Calculated properties

According to DFT (r2SCAN), HfMgZn (space group P4/nmm, no. 129) has a D(E) averaged from about 0.2 eV below to about 0.2 eV above EF of 0.467 states/eV per atom.
At the hybrid DFT (HSE06) level, Mg2NbPd3(110) surface (space group P4/mmm, no. 123) (8.2 Å film) shows a D(E) averaged from about 0.2 eV below to about 0.2 eV above EF of 0.432 states/eV per atom.
At the HSE12s level, AgSr2(101) surface (space group I4/mcm, no. 140) (7.9 Å film) shows a D(E) averaged from about 0.2 eV below to about 0.2 eV above EF of 0.639 states/eV per atom.
According to DFT (r2SCAN), the (010) surface of CoPdAu2Sn4 (space group C2/m) (6.2 Å film) has a D(E) averaged from about 0.2 eV below to about 0.2 eV above EF of 0.500 states/eV per atom.
According to DFT (PBEsol), MoPt2-type Pt2W(010) surface (5.9 Å film) has a D(E) averaged from about 0.2 eV below to about 0.2 eV above EF of 1.317 states/eV per atom.
At the r2SCAN+rVV10 level, Au2SnY2(101) surface (space group P42/mnm, no. 136) (10.7 Å film) shows a D(E) averaged from about 0.2 eV below to about 0.2 eV above EF of 0.574 states/eV per atom.
At the hybrid DFT (HSE06) level, Mo4NbW(100) surface (space group Cmm2, no. 35) (6.3 Å film) shows a D(E) averaged from about 0.2 eV below to about 0.2 eV above EF of 0.635 states/eV per atom.
At the optB86b-vdW level, full-Heusler HfPd2Sn(110) surface (11.5 Å film) shows a D(E) averaged from about 0.2 eV below to about 0.2 eV above EF of 0.638 states/eV per atom.
At the DFT (PBEsol) level, a (100) film of AuIn8Bi2 (about 8 Å thick (on the ordered crystal's own axes), with Ag for the outermost In) (remark: doubtful) shows a D(E) averaged from about 0.2 eV below to about 0.2 eV above EF of 0.481 states/eV per atom.
At the DFT (PBEsol) level, the (101) surface of MnCo5 (space group P4/mmm) (11.9 Å film) (remark: doubtful) shows a D(E) averaged from about 0.2 eV below to about 0.2 eV above EF of 1.335 states/eV per atom, a spin polarization P close to the Fermi level of -37.15 % and a maximum local spin moment of 1.837 Bohr magnetons.
At the HISS+SOC level, a (001) film of SrNi2In2 (about 10 Å thick (on the ordered crystal's own axes), with Sn for the outermost In) (remark: doubtful) shows a D(E) averaged from about 0.2 eV below to about 0.2 eV above EF of 0.483 states/eV per atom.
At the DFT (PBEsol) level, the (110) surface of Ta5Cr (space group C2/m) (9.1 Å film) (remark: doubtful) shows a D(E) averaged from about 0.2 eV below to about 0.2 eV above EF of 1.139 states/eV per atom.
According to hybrid DFT (HSE06), Au2V3(110) surface (space group I4/mmm, no. 139) (8.6 Å film) has a D(E) averaged from about 0.2 eV below to about 0.2 eV above EF of 0.587 states/eV per atom.
At the DFT (r2SCAN) level, CaPd5Sc4(110) surface (space group P4/mmm, no. 123) (9.4 Å film) shows a D(E) averaged from about 0.2 eV below to about 0.2 eV above EF of 0.597 states/eV per atom.
According to DFT (PBEsol), FeMn2Ni2Pd (space group P4mm, no. 99) has a D(E) averaged from about 0.2 eV below to about 0.2 eV above EF of 0.743 states/eV per atom, a spin polarization P close to the Fermi level of -50.83 %, a polycrystalline shear modulus in the Voigt-Reuss-Hill approximation of 68.95 GPa, a modulus of elasticity (Hill average) of 182.8 GPa, an elastic constant C11 of 267.7 GPa and an elastic constant C12 of 78.23 GPa.
According to DFT (r2SCAN), a (100)-oriented film of In8Se (about 11 Å thick) has a D(E) averaged from about 0.2 eV below to about 0.2 eV above EF of 0.441 states/eV per atom.
According to r2SCAN+D3(BJ), GeVY(001) surface (space group P4/nmm, no. 129) (7.6 Å film) has a D(E) averaged from about 0.2 eV below to about 0.2 eV above EF of 0.984 states/eV per atom, a spin polarization P close to the Fermi level of 12.03 % and a maximum local spin moment of 0.028 Bohr magnetons.
According to optPBE-vdW, Co5CrGa4(110) surface (space group P4/mmm, no. 123) (8.0 Å film) has a D(E) averaged from about 0.2 eV below to about 0.2 eV above EF of 0.891 states/eV per atom, a spin polarization P close to the Fermi level of 36.08 % and a maximum local spin moment of 2.035 Bohr magnetons.
According to SOGGA, the (010) surface of Nb4Ni (space group Fmmm) (6.4 Å film) has a D(E) averaged from about 0.2 eV below to about 0.2 eV above EF of 1.219 states/eV per atom.
According to r2SCAN+SOC, AsBa2GePt6 (space group R-3m, no. 166) has a D(E) averaged from about 0.2 eV below to about 0.2 eV above EF of 0.408 states/eV per atom.
According to DFT (r2SCAN), PdSc2Si2(100) surface (space group P4/mbm, no. 127) (6.3 Å film) has a D(E) averaged from about 0.2 eV below to about 0.2 eV above EF of 0.696 states/eV per atom.
According to PBEsol+SOC, the (0001) surface of RhCo3 (space group P63/mmc) (4.1 Å film) has a D(E) averaged from about 0.2 eV below to about 0.2 eV above EF of 0.898 states/eV per atom, a maximum local spin moment of 1.838 Bohr magnetons and a largest magnitude of the atomic orbital moment μL of 0.092 Bohr magnetons.
At the BEEF-vdW level, Ag4Al7(001) surface (space group C2/m, no. 12) (13.1 Å film) shows a D(E) averaged from about 0.2 eV below to about 0.2 eV above EF of 0.369 states/eV per atom.
At the DFT-LDA level, MoTa3(100) surface (space group Pmma, no. 51) (9.2 Å film) shows a D(E) averaged from about 0.2 eV below to about 0.2 eV above EF of 1.075 states/eV per atom.
At the r2SCAN+SOC level, the (10-10) surface of TiPdAl (space group P63/mmc) (15.4 Å film) shows a D(E) averaged from about 0.2 eV below to about 0.2 eV above EF of 0.820 states/eV per atom.
According to DFT (r2SCAN), a (10-10) film of Y3Pt2AuZn3 (about 13 Å thick) has a D(E) averaged from about 0.2 eV below to about 0.2 eV above EF of 0.658 states/eV per atom.
According to DFT (PBEsol), S4Ti5(110) surface (space group I4/m, no. 87) (13.2 Å film) has a D(E) averaged from about 0.2 eV below to about 0.2 eV above EF of 0.643 states/eV per atom.
At the r2SCAN+rVV10 level, BNi6Sn2(111) surface (space group Fm-3m, no. 225) (4.3 Å film) (remark: doubtful) shows a D(E) averaged from about 0.2 eV below to about 0.2 eV above EF of 0.722 states/eV per atom.
According to DFT (PBEsol), Ti2PtNiAl2 (space group P-6m2) has a D(E) averaged from about 0.2 eV below to about 0.2 eV above EF of 0.760 states/eV per atom.
At the DFT-LDA level, CO2Zr6(10-10) surface (space group P-31m, no. 162) (19.5 Å film) shows a D(E) averaged from about 0.2 eV below to about 0.2 eV above EF of 0.869 states/eV per atom.
At the DFT (PBEsol) level, the (100) surface of W3Mo (space group P4/nmm) (9.4 Å film) shows a D(E) averaged from about 0.2 eV below to about 0.2 eV above EF of 1.038 states/eV per atom.
At the DFT (r2SCAN) level, BaCaCu2Si2(11-20) surface (space group P-3m1, no. 164) (6.1 Å film) shows a D(E) averaged from about 0.2 eV below to about 0.2 eV above EF of 0.701 states/eV per atom.